When NbMoS4 (C2/m) is calculated with r2SCAN+rVV10 (remark: doubtful), the mean density of states in a window of roughly ±0.4 eV centred on E_F is 0.411 states/eV per atom.

We ran DFT-PBEsol on an aluminum-on-silicon substitution (7-fold site) in TiNiSi4 (R-3m) (1/16 substitution) and found that its mean density of states in a window of roughly ±0.4 eV centred on E_F is 0.313 states/eV per atom.